First-principles data

| formula | symmetry | case | method | remark | result |
|---|---|---|---|---|---|
| MgGeN2 | I-42d | Sb(Ge), at the chemical potentials of the host's decomposition phases | r²SCAN with HSE06 band edges | - | formation energy ΔEf with the Fermi level at the center of the bandgap 1.95 eV |
| PbZrO4 | I41/a | (112) surface, ending in 2 O over O, from the bulk band edges | r²SCAN | - | CBM depth below vacuum 5.3 eV |
| Cu6Sn5 | C2/c | dilute Al solute | r²SCAN | it replaces Sn; with a chemical potential of 0.0 eV for the replaced atom | solution energy E_sol (elemental solute reference) -0.29 eV |
| BiCa2Ba2SbS | I4mm | (1 1 2) surface plane, a half-occupied layer of Ca termination above Ba and Sb, from the bulk band edges | r²SCAN+rVV10 | - | CBM depth below vacuum 1.9 eV |
| chalcopyrite AlGaP2 | - | H(i) | DD-RSH-CAM | - | (+/-) thermodynamic transition level above the valence band edge 1.33 eV; (+/-) thermodynamic transition level below the conduction band edge 1.07 eV |
| Tl2SiS3 | P-1 | N(S), on the 2i (0.48, 0.75, 1.0) site | r²SCAN+rVV10 with HSE06 band edges | further charges may be stable | E_ZPL (electron capture, initial charge 0) 2.17 eV; lattice relaxation energy for electron capture by the 0 charge state 0.56 eV; average vibrational quantum for electron capture by a centre of charge 0 55 meV; classical nonradiative multiphonon (NMP) barrier for electron capture in charge state 0 1.15 eV; peak emission energy Eem for electron capture at charge 0 (if radiative) 1.61 eV; emission FWHM at 300 K for electron capture in charge state 0 0.47 eV |
| CdCu2GeTeSe3 | Cm | V(Te), under the most favorable growth conditions for the defect | r²SCAN+rVV10 with HSE06 band edges | further charges may be stable | formation energy ΔEf with the Fermi level at the center of the bandgap 1.65 eV |
| intermetallic Sc5Al | Cmmm | (1 1 0) surface plane, Sc termination above Sc and Sc and, on the other side, Sc termination above Sc and Al | r²SCAN | - | surface energy γ̄ (mean of top and bottom surfaces) 1.45 J/m2; average tensile surface stress (τ11 + τ22)/2 1.7 N/m |
| CuLaOS | P4/nmm | Zr(La) | r²SCAN with HSE06 band edges | - | PL FWHM (300 K, hole capture, initial charge 0) 0.37 eV |
| spinel ZnCr2S4 | Fd-3m | - | r²SCAN | - | distance between the nearest zinc and sulfur atoms 2.33 Å; distance between the nearest chromium and sulfur atoms 2.41 Å |
| NZP-type RbZr2P3O12 | - | V(Rb), under the most favorable growth conditions for the defect | r²SCAN with HSE06 band edges | further charges may be stable | formation energy ΔEf with the Fermi level at the center of the bandgap -0.55 eV |
| anatase TiO2 | - | Nb(Ti)-V(Ti) pair | HSE06 | the host may rearrange around Nb_Ti–v_Ti(+1) | (+/3-) thermodynamic transition level above the valence band edge 1.79 eV; (+/3-) thermodynamic transition level below the conduction band edge 1.85 eV |
| Ti5Si3 | I4/mcm | (001) surface, ending in half a plane of Si over 2 Ti | r²SCAN | - | sphere-integrated magnetic moment of the topmost titanium atoms 0.48 μ_B |
| TaNbO5 | C2/c | randomly substituted solid solution | r²SCAN | - | cell volume per atom 12 Å³/atom |
| ZnCdTe (Zn fraction 0.5) | P63mc | randomly substituted solid solution | r²SCAN+rVV10 | - | heat of formation -0.5 eV per atom |
| La4AsS3 | I4/mmm | (1 0 1) surface plane, LaS termination above LaS and LaAs | r²SCAN+rVV10 | - | vacuum work function 1.9 eV |
| MgCdTe2 | Cm | (010) surface, ending in MgCdTe2 over MgCdTe2, from the bulk band edges | r²SCAN+rVV10 | - | CBM depth below vacuum 3.8 eV |
| Sb2TeSe2 | R3m | Se vacancy, site 3a at 0 0 0.83, in the growth that favours it most | r²SCAN+rVV10 with HSE06 band edges | further charges may be stable | formation energy E_f of the defect with charge +2 for a Fermi level at the top of the valence band 0.27 eV; formation energy E_f of the defect with charge 0 for a Fermi level at the top of the valence band 1.23 eV |
| strontium calcium phosphide SrCaP2 | P-62m | Ge(P), site multiplicity 2, Wyckoff letter e, coordinates 0 0 0.19 | r²SCAN+rVV10 with HSE06 band edges | - | (+/0) thermodynamic transition level above the valence band edge 0.17 eV; (+/0) thermodynamic transition level below the conduction band edge 0.96 eV; (0/-) thermodynamic transition level above the valence band edge 0.57 eV; (0/-) thermodynamic transition level below the conduction band edge 0.56 eV |
| HfZrO4 | P21/c | (11-1) surface, ending in O over HfZrO2, from the bulk band edges | r²SCAN | - | ionization potential (IP) 7.7 eV |
| ferroelectric orthorhombic HfO2 | - | Al(Hf)-Ti(Hf) pair | HSE06 | - | E_bind (> 0 is attractive) for Fermi energy at mid-gap 0.21 eV; E_bind (> 0 is attractive) for neutral defects 0.22 eV |
| lithium niobium oxide Li8NbO6 | P-1 | - | r²SCAN | - | distance between the nearest lithium and oxygen atoms 1.86 Å; distance between the nearest niobium and oxygen atoms 2.01 Å |
| barium hafnium sulfide Ba3Hf2S7 | Cmmm | - | r²SCAN+rVV10 | - | distance between the nearest hafnium and sulfur atoms 2.44 Å; distance between the nearest barium and sulfur atoms 3.27 Å |
| c-Si | - | Pt(Si)-H(i) pair | HSE06 | - | (+/0) thermodynamic transition level above the valence band edge 0.33 eV; (+/0) thermodynamic transition level below the conduction band edge 0.82 eV; (0/-) thermodynamic transition level above the valence band edge 0.68 eV; (0/-) thermodynamic transition level below the conduction band edge 0.47 eV |
| UP2S7 | Fddd | (1 1 3) surface plane, a half-occupied layer of S termination above S, a half-occupied layer of S and PS | r²SCAN+rVV10 | - | Δz of surface S (positive away from the slab center) -0.27 Å |
| CdMg2TeSe2 | Cmc21 | V(Mg) migration, ion charge: 2, path: the easiest that leads in all three directions | r²SCAN+rVV10 on a learned potential's paths | - | activation energy for migration in all three dimensions 1.14 eV |
| intermetallic PuPt5 | P6/mmm | (10-11) surface plane, Pt termination above Pt and Pt and, on the other side, PuPt2 termination above Pt | r²SCAN | - | surface energy γ̄ (mean of top and bottom surfaces) 1.80 J/m2; average tensile surface stress (τ11 + τ22)/2 1.3 N/m |
| aluminum vanadium oxide AlVO4 | C2/m | Si(Al) | HSE06 | further charges may be stable | (+/0) thermodynamic transition level above the valence band edge 2.65 eV; (+/0) thermodynamic transition level below the conduction band edge 1.22 eV |
| K2SeBr6 | P4/mnc | (1 0 0) surface plane, a half-occupied layer of Br termination above a half-occupied layer of Br and K2SeBr2, from the bulk band edges | r²SCAN+rVV10 | - | ionization potential (IP) 6.8 eV |
| Ni2Ba2ClF7 | P21/m | (1 0 0) surface plane, 2 F termination above 2 F and Ba | r²SCAN+U | - | Δz of surface F (positive away from the slab center) -0.08 Å |
| scheelite-type ScVO4 | I41/a | (101) surface, ending in O over O, V and O | r²SCAN | - | occupied surface-state level above the bulk VBM 0.45 eV; direction-averaged surface stress (tensile positive) 2.5 N/m |
| intermetallic BaCaSn3 | Cmce | (0 0 1) surface plane, BaSn termination above 2 Sn | r²SCAN | - | vacuum work function 3.7 eV |